MACE-MPA-0 (machine-learned potential) gives a (11-20)-oriented surface of trigonal ordered YCuGe0.5Sn0.5 (No. 156) (film thickness 6.5 Å) a surface energy σ of 1.2 J m-2. DFT (r2SCAN) predicts that a (1 1 0)-oriented surface of monoclinic Bi2Si2O7 (No. 12) (film thickness 16.7 Å) has a surface energy σ of 0.6 J m-2. hybrid DFT (HSE06) predicts that a (11-20)-oriented surface of rhombohedral La3P2 (No. 166) (film thickness 4.1 Å) (remark: doubtful: it includes the strain energy of another functional's geometry) has a surface energy σ of 0.9 J m-2. hybrid DFT (HSE06) predicts that the (110) surface of Lu4Hf3O12 (P-1) (7.8 Å film) has a surface energy σ of 1.3 J m-2. PET-OMat-S (machine-learned potential) gives a (1 0 0)-oriented surface of monoclinic PbMgSe2 (No. 12) (film thickness 10.1 Å) a surface energy σ of 0.6 J m-2. hybrid DFT (HSE06) predicts that a (11-20)-oriented surface of trigonal In5AgNi2Pd2 (No. 156) (film thickness 6.6 Å) (remark: doubtful: it includes the strain energy of another functional's geometry) has a surface energy σ of 1.0 J m-2. DFT (PBEsol) gives the (100) surface of CaAg2Ge2 (I4/mmm) (8.6 Å film) a surface energy σ of 1.0 J m-2. LDA (VWN) gives the (100) surface of ZrNbNO3 (P21) (14.9 Å film) (remark: doubtful: it includes the strain energy of another functional's geometry) a surface energy σ of 1.5 J m-2. DFT (PBEsol) gives a (1 1 0)-oriented surface of tetragonal ordered Hf0.8Zr0.2Co (No. 123) (film thickness 4.4 Å) a surface energy σ of 1.7 J m-2. r2SCAN+SOC predicts that a (1 0 0)-oriented surface of orthorhombic In3B2PAs4 (No. 44) (film thickness 3.8 Å) (remark: doubtful: it includes the strain energy of another functional's geometry) has a surface energy σ of 0.4 J m-2. HISS gives a (11-20)-oriented surface of hexagonal GaMg3 (No. 187) (film thickness 9.5 Å) (remark: doubtful: it includes the strain energy of another functional's geometry) a surface energy σ of 0.7 J m-2. r2SCAN+rVV10 predicts that a (1 1 0)-oriented surface of tetragonal Zn4Pt5W (No. 123) (film thickness 3.9 Å) has a surface energy σ of 2.3 J m-2. r2SCAN+D3(BJ)-ATM gives a (1 0 1)-oriented surface of tetragonal InAu2 (No. 140) (film thickness 6.8 Å) a surface energy σ of 0.8 J m-2. BEEF-vdW predicts that a (1 0 0)-oriented surface of tetragonal Zn4Mg5 (No. 139) (film thickness 8.7 Å) (remark: doubtful: it includes the strain energy of another functional's geometry) has a surface energy σ of 0.7 J m-2. hybrid DFT (HSE06) gives a (1 0 0)-oriented surface of orthorhombic MoNb3CN2 (No. 71) (film thickness 10.9 Å) (remark: doubtful: it includes the strain energy of another functional's geometry) a surface energy σ of 1.8 J m-2. hybrid DFT (HSE06) predicts that a (1 1 0)-oriented surface of orthorhombic barium zinc oxysulfide (BaZnOS) (No. 29) (film thickness 10.2 Å) has a surface energy σ of 0.4 J m-2. DFT (PBEsol) gives the (0001) surface of Sc4Pt2Ag (R-3m) (14.8 Å film) a surface energy σ of 1.1 J m-2. r2SCAN+SOC predicts that a (1 0 0)-oriented surface of tetragonal AlGaAu2Ba (No. 129) (film thickness 4.6 Å) (remark: doubtful: it includes the strain energy of another functional's geometry) has a surface energy σ of 0.8 J m-2. DFT (PBEsol) gives a (1 1 0)-oriented surface of tetragonal ordered ScIn0.8Ga0.2 (No. 123) (film thickness 9.0 Å) a surface energy σ of 1.1 J m-2. hybrid DFT (HSE06) predicts that a (0 1 0)-oriented surface of monoclinic HfSc5N6 (No. 12) (film thickness 9.5 Å) (remark: doubtful: it includes the strain energy of another functional's geometry) has a surface energy σ of 2.9 J m-2. PET-OMat-S (machine-learned potential) predicts that a (11-20)-oriented surface of rhombohedral Al4Cu3 (No. 160) (film thickness 4.1 Å) (remark: doubtful: the cells may differ in a second way, such as a distortion that only some of them made, so their differences needn't come from the stated change) has a surface energy σ of 1.1 J m-2. MS-B86bl predicts that the (101) surface of V5Mo4Rh (P4/mmm) (11.9 Å film) (remark: doubtful: it includes the strain energy of another functional's geometry) has a surface energy σ of 3.1 J m-2. hybrid DFT (HSE06) gives a (0 1 0)-oriented surface of orthorhombic MgCa2O3 (No. 71) (film thickness 11.6 Å) a surface energy σ of 0.7 J m-2. DFT (PBEsol) gives the (010) surface of LaRuSi2 (P21/m) (6.1 Å film) a surface energy σ of 1.6 J m-2.